We ran rev-vdW-DF2 on an ordered monolayer of the phosphonic acid C11H26NO3P (R-PO(OH)2 → RPO3H* + ½ H2, R = 11-aminoundecyl) on Ru(0001) (clean surface) (packing density 3.17 molecules/nm², 1 per supercell) (remark: this kind of calculation missed its lab check) and found that its adlayer thickness from the outermost atom of the uncoated surface to that of the adsorbates, disregarding hydrogen is 12.0 Å. When Ag impurity in Ta (Im-3m) is calculated with optB86b-vdW on r²SCAN geometries (remark: the same calculation in r2SCAN missed its lab check), the equilibrium activation enthalpy of interstitial diffusion, with its most stable site as the zero of energy is 4.79 eV.